Computed values

At the r2SCAN+rVV10 level, substitutional La on the Ca site (next to 6 As and 6 Cu) in Ca3Cu2Ni2As4 (space group P-3m1, No. 164) (substituted fraction x = 1/9) shows a near-Fermi-level density of states (DOS, window half-width ≈ 0.4 eV) of 0.363 states/eV per atom.
According to r2SCAN+SOC, Ti6CSb (space group R-3, No. 148) has a near-Fermi-level density of states (DOS, window half-width ≈ 0.4 eV) of 0.721 states/eV per atom.
At the optB88-vdW level, a neutral H interstitial in Hf3Ti2Se9Te (space group P3m1) (45-atom cell) shows a near-Fermi-level density of states (DOS, window half-width ≈ 0.4 eV) of 0.299 states/eV per atom.
According to HSEsol, D024 TiPd3 (space group P6_3/mmc, No. 194) has a near-Fermi-level density of states (DOS, window half-width ≈ 0.4 eV) of 0.263 states/eV per atom.
According to HSE, HfCuAl2 (space group P4/mmm, No. 123) has a near-Fermi-level density of states (DOS, window half-width ≈ 0.4 eV) of 0.281 states/eV per atom.
At the r²SCAN level, Li substituting for Au in Be12Au (space group I4/mmm) (1 in 4) shows a near-Fermi-level density of states (DOS, window half-width ≈ 0.4 eV) of 0.230 states/eV per atom.
At the GGA-PBEsol level, Nb3VN4 (space group P3m1, No. 156) shows a near-Fermi-level density of states (DOS, window half-width ≈ 0.4 eV) of 0.480 states/eV per atom.
At the LDA level, TaNbN (space group P-3m1) shows a near-Fermi-level density of states (DOS, window half-width ≈ 0.4 eV) of 0.438 states/eV per atom.
At the r²SCAN level, CoNiCu3Al5 (space group P4mm, No. 99) shows a near-Fermi-level density of states (DOS, window half-width ≈ 0.4 eV) of 0.202 states/eV per atom, a spin polarization near the Fermi level of 8.79 % and a largest single-site spin moment (m_max) of 0.861 μ_B.
According to HSE, a neutral Co-site vacancy (site 7 of 13) in Co13Pd (space group Cm, No. 8) (42 atoms per supercell) (remark: doubtful: the run may have ended in a false, metastable or unconverged electronic or spin state) has a near-Fermi-level density of states (DOS, window half-width ≈ 0.4 eV) of 0.278 states/eV per atom, a spin polarization near the Fermi level of -31.79 %, a total spin magnetic moment of the cell of 74.48 μ_B and a largest single-site spin moment (m_max) of 2.186 μ_B.
At the r2SCAN+SOC level, substitutional Sb on the Al site in B2 RuAl (space group Pm-3m, No. 221) (12.5% Sb doping) (remark: doubtful) shows a near-Fermi-level density of states (DOS, window half-width ≈ 0.4 eV) of 0.566 states/eV per atom.
At the HSE03+SOC level, Al substituting for Si (next to 9 Si, 4 Ti and 1 W) in Ti3WSi8 (space group C222) (1 in 16) shows a near-Fermi-level density of states (DOS, window half-width ≈ 0.4 eV) of 0.255 states/eV per atom.